DFT results

## monoclinic Pb₂CdO₂I₂ (C2/m, No. 12)
r2SCAN+SOC results
spin-orbit-induced spin splitting in the valence band: 0.00 meV
linear-in-k valence-band spin-splitting parameter: 0.00 eV Å
conduction band spin-splitting energy: 0.00 meV
conduction-band spin-splitting coefficient α: 0.00 eV Å

## triclinic C₁₄H₁₃N₃O₇ (P1̄, No. 2)
r2SCAN+SOC results
spin-orbit-induced spin splitting in the valence band: 0.00 meV
linear-in-k valence-band spin-splitting parameter: 0.00 eV Å
conduction band spin-splitting energy: 0.00 meV
conduction-band spin-splitting coefficient α: 0.00 eV Å

## tetragonal BiSbOS₂ (P4/nmm, No. 129)
r2SCAN+SOC results
spin-orbit-induced spin splitting in the valence band: 0.00 meV
linear-in-k valence-band spin-splitting parameter: 0.00 eV Å
conduction band spin-splitting energy: 0.00 meV
conduction-band spin-splitting coefficient α: 0.00 eV Å

## orthorhombic RbGaGeSe₃ (Cmcm, No. 63)
r2SCAN+SOC results
spin-orbit-induced spin splitting in the valence band: 0.00 meV
linear-in-k valence-band spin-splitting parameter: 0.00 eV Å
conduction band spin-splitting energy: 0.00 meV
conduction-band spin-splitting coefficient α: 0.00 eV Å

## monoclinic C₁₄H₁₆N₂O₆Zn (P2₁/c, No. 14)
r2SCAN+SOC results
spin-orbit-induced spin splitting in the valence band: 0.00 meV
linear-in-k valence-band spin-splitting parameter: 0.00 eV Å
conduction band spin-splitting energy: 0.00 meV
conduction-band spin-splitting coefficient α: 0.00 eV Å

## monoclinic AgBiO₂ (silver bismuth oxide) (P2₁/m, No. 11)
r2SCAN+SOC results
spin-orbit-induced spin splitting in the valence band: 0.00 meV
linear-in-k valence-band spin-splitting parameter: 0.00 eV Å
conduction band spin-splitting energy: 0.00 meV
conduction-band spin-splitting coefficient α: 0.00 eV Å

## h-BN-type magnesium oxide
r2SCAN+SOC results
spin-orbit-induced spin splitting in the valence band: 0.00 meV
linear-in-k valence-band spin-splitting parameter: 0.00 eV Å
conduction band spin-splitting energy: 0.00 meV
conduction-band spin-splitting coefficient α: 0.00 eV Å

## Tl2Pt3SnS6 (P-3m1)
r2SCAN+SOC results
spin-orbit-induced spin splitting in the valence band: 0.00 meV
linear-in-k valence-band spin-splitting parameter: 0.00 eV Å
conduction band spin-splitting energy: 0.00 meV
conduction-band spin-splitting coefficient α: 0.00 eV Å

## orthorhombic La₂ZnO₄ (lanthanum zinc oxide) (Pnma, No. 62)
r2SCAN+SOC results
spin-orbit-induced spin splitting in the valence band: 0.00 meV
linear-in-k valence-band spin-splitting parameter: 0.00 eV Å
conduction band spin-splitting energy: 0.00 meV
conduction-band spin-splitting coefficient α: 0.00 eV Å

## orthorhombic K₂ThF₆ (potassium thorium fluoride) (Immm, No. 71)
r2SCAN+SOC results
spin-orbit-induced spin splitting in the valence band: 0.00 meV
linear-in-k valence-band spin-splitting parameter: 0.00 eV Å
conduction band spin-splitting energy: 0.00 meV
conduction-band spin-splitting coefficient α: 0.00 eV Å

## trigonal Sr₃PoSe₂ (P3̄m1, No. 164)
r2SCAN+SOC results
spin-orbit-induced spin splitting in the valence band: 0.00 meV
linear-in-k valence-band spin-splitting parameter: 0.00 eV Å
conduction band spin-splitting energy: 0.00 meV
conduction-band spin-splitting coefficient α: 0.00 eV Å

## monoclinic Tl₂AuBr₅ (thallium gold bromide) (C2/m, No. 12)
r2SCAN+SOC results
spin-orbit-induced spin splitting in the valence band: 0.00 meV
linear-in-k valence-band spin-splitting parameter: 0.00 eV Å
conduction band spin-splitting energy: 0.00 meV
conduction-band spin-splitting coefficient α: 0.00 eV Å

## Cs2CuBrCl6 (I4/mmm)
r2SCAN+SOC results
spin-orbit-induced spin splitting in the valence band: 0.00 meV
linear-in-k valence-band spin-splitting parameter: 0.00 eV Å
conduction band spin-splitting energy: 0.00 meV
conduction-band spin-splitting coefficient α: 0.00 eV Å

## Ti2Pt2InBi (I-42d)
r2SCAN+SOC results
spin-orbit-induced spin splitting in the valence band: 0.00 meV
conduction band spin-splitting energy: 0.00 meV

## hexagonal ordered ZrI₁.₅Br₁.₅ (P6̄2m, No. 189)
r2SCAN+SOC results
spin-orbit-induced spin splitting in the valence band: 0.00 meV
conduction band spin-splitting energy: 0.00 meV

## monoclinic Na₂PdH₂F₈ (C2/m, No. 12)
r2SCAN+SOC results
spin-orbit-induced spin splitting in the valence band: 0.00 meV
linear-in-k valence-band spin-splitting parameter: 0.00 eV Å
conduction band spin-splitting energy: 0.00 meV
conduction-band spin-splitting coefficient α: 0.00 eV Å